LAK on r2SCAN geometries predicts that an O atom (bonded to 2 In and 1 Ga; 2.82 Å from the defect) at an O vacancy (charge 0; the missing O was bonded to 1 In and 2 Ga; nearest metals In at 1.7 Å, Ga at 1.8 Å, Ga at 2.8 Å, Ga at 3.1 Å and In at 3.3 Å) in amorphous In-Ga-O with In:Ga = 1:2 (remark: such values missed their lab check; a learned potential made the glass; includes a lasting rearrangement of the glass) has a NQCC C_Q for ¹⁷O of 5.91 MHz. LAK on r2SCAN geometries gives an O atom (bonded to 1 In and 3 Zn; 2.65 Å from the defect) at an O vacancy holding one H (charge +1; as H on metal; the missing O was bonded to 1 In and 3 Zn; nearest metals Zn at 1.7 Å, Zn at 2.0 Å, Zn at 2.3 Å, In at 2.8 Å and In at 3.1 Å) in amorphous In-Zn-O with In:Zn = 1:2 (remark: such values missed their lab check; a learned potential made the glass; includes a lasting rearrangement of the glass) a NQCC C_Q for ¹⁷O of 3.20 MHz. HSE06 on r2SCAN geometries gives an O atom (bonded to 1 In, 1 Ga and 2 Zn; 2.86 Å from the defect) at interstitial H (charge -1; as H on metal; nearest metals In at 1.8 Å, Ga at 1.9 Å, Zn at 2.5 Å, Zn at 3.2 Å and In at 3.3 Å) in In-Ga-Zn oxide (amorphous, 2:1:3 metal atomic ratio) (remark: such values missed their lab check; a learned potential made the glass; usually not the lowest form at this charge; includes a lasting rearrangement of the glass) a NQCC C_Q for ¹⁷O of -2.50 MHz. HSE06 on r2SCAN geometries predicts that an O atom (bonded to 1 In, 1 Ga and 2 Zn; 2.74 Å from the defect) at an O vacancy with one H 4.4 Å away (charge +1; as H on metal; the missing O was bonded to 2 Ga and 1 Zn; the metals nearest to the vacant site are Ga at 1.8 Å, Ga at 2.0 Å, Zn at 2.7 Å, Zn at 2.9 Å and Zn at 3.2 Å) in InGaZnO$_4$ quenched into the amorphous state at 3 K ps⁻¹ (remark: such values missed their lab check; a learned potential made the glass; the sign means little, as η is near 1) has a NQCC C_Q for ¹⁷O of 2.58 MHz. LAK on r2SCAN geometries predicts that an O atom (bonded to 3 In and 1 Zn at 2.06 to 2.19 Å) in In-Ga-Zn oxide (amorphous, 10:1:1 metal atomic ratio) (defect-free, quenched sample 5) (remark: such values missed their lab check; a learned potential made the glass; the sign means little, as η is near 1) has a NQCC C_Q for ¹⁷O of -2.37 MHz. LAK on r2SCAN geometries gives an O atom (bonded to 4 Zn; 2.84 Å from the defect) at an O vacancy holding one H (charge +1; as H on metal; the missing O was bonded to 4 Zn; nearest metals Zn at 1.9 Å, Zn at 2.0 Å, Zn at 2.0 Å, Zn at 2.6 Å and In at 3.0 Å) in amorphous In-Zn-O with In:Zn = 1:5 (remark: such values missed their lab check; a learned potential made the glass) a NQCC C_Q for ¹⁷O of 3.85 MHz. DFT-r2SCAN gives an O atom (bonded to 3 In and 1 Zn; 2.95 Å from the defect) at an O vacancy holding one H (charge -1; as H on metal; the missing O was bonded to 1 In and 2 Ga; nearest metals Ga at 1.6 Å, In at 1.7 Å, Ga at 2.1 Å, In at 3.5 Å and In at 3.6 Å) in amorphous In-Ga-Zn oxide (In:Ga:Zn = 4:1:1) (remark: such values missed their lab check; a learned potential made the glass; it may ionize in a larger cell; metals trap two of the electrons, and in HSE06 such forms are almost never as stable as charge +1) a NQCC C_Q for ¹⁷O of 2.70 MHz and an EFG asymmetry parameter η of 0.69. DFT-r2SCAN gives an O atom (bonded to 2 Ga and 1 Zn; 3.21 Å from the defect) at an O vacancy with one H 2.5 Å away (charge -1; as H on metal; the missing O was bonded to 1 Ga and 2 Zn; the metals nearest to the vacant site are Ga at 1.6 Å, Zn at 1.7 Å, Zn at 2.2 Å, Ga at 2.9 Å and Ga at 3.3 Å) in amorphous Ga-Zn oxide (Ga:Zn = 1:1) (remark: such values missed their lab check; a learned potential made the glass; metals trap two of the electrons) a NQCC C_Q for ¹⁷O of -3.38 MHz and an EFG asymmetry parameter η of 0.82. LAK on r2SCAN geometries predicts that an O atom (bonded to 2 In and 1 Ga; to 3 In and 1 Ga without the defect; 2.07 Å from the defect) at an O vacancy (charge +2; the missing O was bonded to 3 In and 1 Ga; nearest metals In at 2.4 Å, In at 2.4 Å, In at 2.5 Å, Ga at 2.6 Å and Ga at 2.6 Å) in In-Ga-Zn oxide (amorphous, 2:3:1 metal atomic ratio) (remark: such values missed their lab check; a learned potential made the glass; includes a lasting rearrangement of the glass) has a NQCC C_Q for ¹⁷O of 4.76 MHz. LAK on r2SCAN geometries predicts that an O atom (bonded to 2 Ga and 1 Zn at 1.83 to 1.95 Å) in amorphous Ga-Zn-O with Ga:Zn = 1:5 (defect-free, quenched sample 3) (remark: such values missed their lab check; a learned potential made the glass) has a NQCC C_Q for ¹⁷O of 3.90 MHz. DFT-r2SCAN predicts that an O atom (neighbours Ga at 1.83 Å (which has 3 O), Ga at 1.86 Å (4 O), In at 2.31 Å (6 O); 2.58 Å from the defect) at an O vacancy holding one H (charge -1; as H on metal; the missing O was bonded to 1 In and 2 Ga; nearest metals Ga at 1.7 Å, In at 2.0 Å, Ga at 3.0 Å, Ga at 3.5 Å and Ga at 3.5 Å) in amorphous In-Ga-O with In:Ga = 1:1 (remark: such values missed their lab check; a learned potential made the glass; it may ionize in a larger cell; metals trap two of the electrons, and in HSE06 such forms are almost never as stable as charge +1; includes a lasting rearrangement of the glass) has a NQCC C_Q for ¹⁷O of 5.05 MHz and an EFG asymmetry parameter η of 0.38. LAK on r2SCAN geometries predicts that an O atom (bonded to 4 In; 3.21 Å from the defect) at interstitial H (charge +1; as a hydroxyl; nearest metals Zn at 2.5 Å, In at 2.6 Å, In at 2.7 Å, In at 3.1 Å and Zn at 3.1 Å) in amorphous In-Zn-O with In:Zn = 2:1 (remark: such values missed their lab check; a learned potential made the glass; includes a lasting rearrangement of the glass) has a NQCC C_Q for ¹⁷O of 2.06 MHz.